DFT results

| Crystal | Space group | Case | Theory | Remark | Result | experiment |
|---|---|---|---|---|---|---|
| FeB-type MnB | - | - | optPBE-vdW | - | magnetic moment per atom 0.87 μ_B/atom | saturation moment per atom 0.96 μB (extrapolated to 0 K) |
| TaSb | P213 | - | DFT (r2SCAN) | - | K0 155 GPa | - |
| TiGe2O6 | P-31m | - | TPSS | - | E_f -2.08 eV per atom | - |
| TiSn3SSe7 | Pm, monoclinic | - | rev-vdW-DF2 | - | R(589 nm) 37.37 %; index of refraction at 589 nm 3.387; k at 589 nm 1.545; index of refraction at 193 nm 1.103; k at 193 nm 2.320 | - |
| BaSr3SeTe3 | Amm2 | -1% biaxial strain in the (010) plane | PET-OMAD-S (machine-learned potential) | - | elastic strain energy 2.185 meV atom⁻¹; mean biaxial stress (tension positive) -0.999 GPa | - |
| In3N2P | Cmc21, orthorhombic | - | HSE12s | - | computed lowest direct bandgap 1.061 eV | - |
| Ba4Zn2PNAs2 | Pm, monoclinic | (001)-plane biaxial strain: -1.5% | SevenNet-l3i5 (machine-learned potential) | - | elastic strain energy 2.045 meV atom⁻¹; mean biaxial stress (tension positive) -0.732 GPa | - |
| CaInCuS3 | Cmcm, orthorhombic | - | DFT (r2SCAN) | - | density ρ 4.405 g/cc; average nearest-neighbour interatomic distance 2.458 angstrom; unit-cell parameter a 3.791 angstrom; lattice parameter b 12.33 angstrom; lattice constant c 10.15 angstrom; avg. NN distance at the In site (6 neighbors) 2.662 angstrom | - |
| Cs2KRbMg2Cd2Sb4 | Fmm2, orthorhombic | uniaxial strain ε = -1.2% along [100] | DFT-PBEsol | doubtful: the gap is so narrow that the bands may be inverted | harmonic average of the effective mass of holes over crystal directions 0.360 m0 | - |
| Sn4Pb2S3Te3 | Pm, monoclinic | - | DFT-PBEsol | - | E_f -0.37 eV per atom | - |
| Sc2Bi4O9 | C2/m | - | DFT-PBEsol | - | electron effective mass m* 1.46 m0 | - |
| CsTmO2 | R-3m, rhombohedral | constrained to the RbTmO2 lattice | PBEsol+U+SOC | - | highest spin moment of any atom 1.783 μB; maximum absolute site-resolved orbital moment m_orb 3.116 μB | - |